AlB2-type B2Nb in P6/mmm, #191 by optPBE-vdW => theoretical band gap E_g 0.00 eV; vs experiment: band gap = 0 eV (AlB2 type, a metal, no gap)
Ni2AuCuIn2 in P-6m2 by TM => theoretical band gap E_g 0.00 eV
NTi in P-6m2, #187, constrained to the MoN lattice by HSE06 => theoretical band gap E_g 0.00 eV; vs experiment: unstrained NTi (phase not stated): band gap = 0 eV (metallic, no gap)
Ge2HfTiV2 in Cmcm, #63 by PBEsol => theoretical band gap E_g 0.00 eV
WPBi in I4/mmm by LDA => theoretical band gap E_g 0.00 eV
ZnSn2O5 in C2/c by evGW0@PBEsol => theoretical band gap E_g 2.95 eV
CdCs2Se3SnTe in Cm, #8 by PBE0 => theoretical band gap E_g 3.16 eV
CuMo2Nb3 in P4/mmm, #123 by r²SCAN+SOC => theoretical band gap E_g 0.00 eV
Hf3PAs in Cmcm by HISS => theoretical band gap E_g 0.00 eV
HfInZr6 in Cmmm, #65, ordered variant in Cmmm by HSE06 => theoretical band gap E_g 0.00 eV
HfZrSi4C6 in Cm by M06-SX => theoretical band gap E_g 1.31 eV
Co2Ni9As in P4/mmm by MGGAC => theoretical band gap E_g 0.00 eV